Al vacancy on Al-terminated L12 Al3Lu(110), without reconstruction, thermodynamically most stable termination by PBEsol + transition-state theory with r2SCAN vibrations (remark: the same calculation in r2SCAN missed its lab check on pure metals' adatoms; this ideal face wouldn't be stable in equilibrium) → log10 of the surface-defect hopping diffusivity in cm²/s at 300 °C, parallel to [001] -7.7, log10 of the surface diffusion coefficient for mass transport times layer thickness, δD_s in cm³/s, at 100 °C along [001] for the stoichiometric crystal -23.7, log10 of the surface diffusion coefficient for mass transport times layer thickness, δD_s in cm³/s, at 300 °C along [001] for the stoichiometric crystal -18.8, log10 of the surface diffusion coefficient for mass transport times layer thickness, δD_s in cm³/s, at 400 °C along [001] for the stoichiometric crystal -17.4
Al2Ti (Cmmm), Al–Ti vacancy pair, a < b setting by PBEsol + transition-state theory with r2SCAN vibrations (remark: the same calculation in r2SCAN missed its lab check on diffusion in compounds; a lower path may exist) → log10 of the defect diffusion coefficient along the a axis in cm²/s at 300 °C -14.8
vacant Al site on the Al–Cu-terminated (100) surface of the C2/m phase of CuAl, ideal cleavage, energetically preferred termination, indexed in the cell with β = 125° by r2SCAN + transition-state theory with r2SCAN vibrations (remark: this method missed its lab check on pure metals' adatoms; its lowest form is Al vacancy plus Cu vacancy plus Cu adatom; this ideal face wouldn't be stable in equilibrium) → log10 of the surface-defect hopping diffusivity in cm²/s at 300 °C, transverse to [0-10] -17.3, log₁₀ δD (surface mass transport, cm³/s, 100 °C, across [0-10], stoichiometric) -44.4, log₁₀ δD (surface mass transport, cm³/s, 300 °C, across [0-10], stoichiometric) -31.5, log₁₀ δD (surface mass transport, cm³/s, 400 °C, across [0-10], stoichiometric) -28.0
dinickel silicide (Pnma), vacancy on the Si sublattice by r2SCAN + transition-state theory with r2SCAN vibrations (remark: this method missed its lab check on diffusion in compounds) → base-10 logarithm of the b-axis defect diffusivity in cm²/s at 300 °C -19.3
Ru2Al3 (I4/mmm), vacancy on the Al sublattice by r2SCAN + transition-state theory with r2SCAN vibrations (remark: this method missed its lab check on diffusion in compounds; uses lower magnetic states in which it wasn't relaxed) → base-10 logarithm of the point-defect diffusivity (cm²/s) at 300 °C for migration within the basal plane -10.3
Ru2Si (Pnma), Si on Ru's site paired with one Ru vacancy by PBEsol + transition-state theory with r2SCAN vibrations (remark: the same calculation in r2SCAN missed its lab check on diffusion in compounds; a lower path may exist) → log10 of the defect diffusion coefficient along the c axis in cm²/s at 300 °C -16.5
single calcium adatom on the calcium-terminated (010) face of CrB-structured CaSi, without reconstruction, thermodynamically most stable termination by RPBE + transition-state theory with r2SCAN vibrations (remark: the same calculation in r2SCAN missed its lab check on pure metals' adatoms; uses lower magnetic states in which it wasn't relaxed) → log10 of the surface-defect hopping diffusivity in cm²/s at 300 °C, parallel to [001] -5.7, log10 of the surface diffusion coefficient for mass transport times layer thickness, δD_s in cm³/s, at 100 °C along [001] for the stoichiometric crystal -34.0, log10 of the surface diffusion coefficient for mass transport times layer thickness, δD_s in cm³/s, at 300 °C along [001] for the stoichiometric crystal -25.4, log10 of the surface diffusion coefficient for mass transport times layer thickness, δD_s in cm³/s, at 400 °C along [001] for the stoichiometric crystal -23.0
aluminum vacancy at the aluminum/zirconium-terminated (111) face of Al3Zr in the L12 structure, ideal bulk-truncated surface by PBEsol + transition-state theory with r2SCAN vibrations (remark: the same calculation in r2SCAN missed its lab check on pure metals' adatoms) → log10 of the surface-defect hopping diffusivity in cm²/s at 300 °C -11.7, log10(δD_s / cm³ s⁻¹) at 100 °C, stoichiometric crystal -48.5, log10(δD_s / cm³ s⁻¹) at 300 °C, stoichiometric crystal -34.8, log10(δD_s / cm³ s⁻¹) at 400 °C, stoichiometric crystal -31.0
the Si vacancy on Si-terminated fluorite NiSi2(111), ideal cut, lowest-energy termination by r2SCAN + transition-state theory with r2SCAN vibrations (remark: this method missed its lab check on pure metals' adatoms; this ideal face wouldn't be stable in equilibrium) → log10 of the surface-defect hopping diffusivity in cm²/s at 300 °C -11.7
NiSi (Pnma), Ni-Si divacancy by PBEsol + transition-state theory with r2SCAN vibrations (remark: the same calculation in r2SCAN missed its lab check on diffusion in compounds; a lower path may exist) → log10 of the defect diffusion coefficient along the c axis in cm²/s at 300 °C -9.8
single aluminum adatom on the aluminum-terminated (111) face of CsCl-structured RhAl, without reconstruction, thermodynamically most stable termination by PBEsol + transition-state theory with r2SCAN vibrations (remark: the same calculation in r2SCAN missed its lab check on pure metals' adatoms; this ideal face wouldn't be stable in equilibrium) → log10 of the surface-defect hopping diffusivity in cm²/s at 300 °C -9.7
Al2Ca (Fd-3m), Al-Ca divacancy by r2SCAN + transition-state theory with r2SCAN vibrations (remark: this method missed its lab check on diffusion in compounds) → log₁₀ of the defect's own diffusivity (cm²/s, not multiplied by defect concentration) at 300 °C -9.4
Pd2Al3 (P-3m1), vacancy on the Al sublattice by r2SCAN + transition-state theory with r2SCAN vibrations (remark: this method missed its lab check on diffusion in compounds) → log10 of the defect diffusion coefficient along the c axis in cm²/s at 300 °C -11.1
adatom of hafnium on C49 HfSi2(001) with both Hf and Si in the outermost layer, ideal bulk-truncated surface by RPBE + transition-state theory with r2SCAN vibrations (remark: the same calculation in r2SCAN missed its lab check on pure metals' adatoms; its lowest form is Hf on Si's site plus Si adatom; a lower path may exist; uses lower magnetic states in which it wasn't relaxed; this ideal face wouldn't be stable in equilibrium) → log10 of the surface-defect hopping diffusivity in cm²/s at 300 °C, parallel to [100] -12.1, log10 of the surface diffusion coefficient for mass transport times layer thickness, δD_s in cm³/s, at 100 °C along [100] for the stoichiometric crystal -50.8, log10 of the surface diffusion coefficient for mass transport times layer thickness, δD_s in cm³/s, at 300 °C along [100] for the stoichiometric crystal -36.3, log10 of the surface diffusion coefficient for mass transport times layer thickness, δD_s in cm³/s, at 400 °C along [100] for the stoichiometric crystal -32.3
the Ni adatom on Al/Ni-terminated CsCl-type NiAl(110), ideal cut by PBEsol + transition-state theory with r2SCAN vibrations (remark: the same calculation in r2SCAN missed its lab check on pure metals' adatoms) → log10 of the surface-defect hopping diffusivity in cm²/s at 300 °C, parallel to [001] -7.1, log10 of the surface diffusion coefficient for mass transport times layer thickness, δD_s in cm³/s, at 100 °C along [001] for the stoichiometric crystal -37.8, log10 of the surface diffusion coefficient for mass transport times layer thickness, δD_s in cm³/s, at 300 °C along [001] for the stoichiometric crystal -28.2, log10 of the surface diffusion coefficient for mass transport times layer thickness, δD_s in cm³/s, at 400 °C along [001] for the stoichiometric crystal -25.5
iridium monosilicide (Pnma), Si self-interstitial by PBEsol + transition-state theory with r2SCAN vibrations (remark: the same calculation in r2SCAN missed its lab check on diffusion in compounds; the perfect crystal would probably distort at 0 K; a lower path may exist; the crystal distorts easily, so it may depend on the cell) → log10 of the defect diffusion coefficient along the a axis in cm²/s at 300 °C -11.7
Al adatom on Al/Pt-terminated fluorite PtAl2(110), ideal bulk-truncated surface by PBEsol + transition-state theory with r2SCAN vibrations (remark: the same calculation in r2SCAN missed its lab check on pure metals' adatoms; this ideal face wouldn't be stable in equilibrium) → log10 of the surface-defect hopping diffusivity in cm²/s at 300 °C, transverse to [-110] -15.5
Ta adatom on the mixed Si–Ta termination of C40-phase TaSi2(11-20), without reconstruction, thermodynamically most stable termination by PBEsol + transition-state theory with r2SCAN vibrations (remark: the same calculation in r2SCAN missed its lab check on pure metals' adatoms; a lower path may exist; this ideal face wouldn't be stable in equilibrium) → log10 of the surface-defect hopping diffusivity in cm²/s at 300 °C, parallel to [001] -33.3, log10 of the surface diffusion coefficient for mass transport times layer thickness, δD_s in cm³/s, at 100 °C along [001] for the stoichiometric crystal -72.0, log10 of the surface diffusion coefficient for mass transport times layer thickness, δD_s in cm³/s, at 300 °C along [001] for the stoichiometric crystal -50.1, log10 of the surface diffusion coefficient for mass transport times layer thickness, δD_s in cm³/s, at 400 °C along [001] for the stoichiometric crystal -44.1
Cu3Al (Pmmn), Cu–Al vacancy pair, a < b setting by r2SCAN + transition-state theory with r2SCAN vibrations (remark: this method missed its lab check on diffusion in compounds; its lowest form is 2 × Cu vacancy plus Cu on Al's site; a lower path may exist) → base-10 logarithm of the b-axis defect diffusivity in cm²/s at 300 °C -11.2
aluminum adatom on the aluminum-terminated (111) face of C15-phase Al2Lu, without reconstruction, thermodynamically most stable termination by PBEsol + transition-state theory with r2SCAN vibrations (remark: the same calculation in r2SCAN missed its lab check on pure metals' adatoms) → log10 of the surface-defect hopping diffusivity in cm²/s at 300 °C -9.5, log10(δD_s / cm³ s⁻¹) at 100 °C, stoichiometric crystal -32.7, log10(δD_s / cm³ s⁻¹) at 300 °C, stoichiometric crystal -24.6, log10(δD_s / cm³ s⁻¹) at 400 °C, stoichiometric crystal -22.3
Al3Y (P6_3/mmc), vacancy on the Al sublattice by RPBE + transition-state theory with r2SCAN vibrations (remark: the same calculation in r2SCAN missed its lab check on diffusion in compounds) → base-10 logarithm of the point-defect diffusivity (cm²/s) at 300 °C for migration within the basal plane -16.5
gold dialuminide (Fm-3m), vacancy on the Al sublattice by RPBE + transition-state theory with r2SCAN vibrations (remark: the same calculation in r2SCAN missed its lab check on diffusion in compounds) → log₁₀ of the defect's own diffusivity (cm²/s, not multiplied by defect concentration) at 300 °C -9.1
ScSi (Cmcm), Si vacancy by r2SCAN + transition-state theory with r2SCAN vibrations (remark: this method missed its lab check on diffusion in compounds; a lower path may exist) → log10 of the defect diffusion coefficient along the a axis in cm²/s at 300 °C -34.9
the Si vacancy on Si/Zr-terminated CrB-type ZrSi(111), ideal cut, lowest-energy termination by r2SCAN + transition-state theory with r2SCAN vibrations (remark: this method missed its lab check on pure metals' adatoms; uses lower magnetic states in which it wasn't relaxed) → log10 of the surface-defect hopping diffusivity in cm²/s at 300 °C, parallel to [1-10] -28.9, log10 of the surface diffusion coefficient for mass transport times layer thickness, δD_s in cm³/s, at 100 °C along [1-10] for the stoichiometric crystal -80.7, log10 of the surface diffusion coefficient for mass transport times layer thickness, δD_s in cm³/s, at 300 °C along [1-10] for the stoichiometric crystal -55.5, log10 of the surface diffusion coefficient for mass transport times layer thickness, δD_s in cm³/s, at 400 °C along [1-10] for the stoichiometric crystal -48.6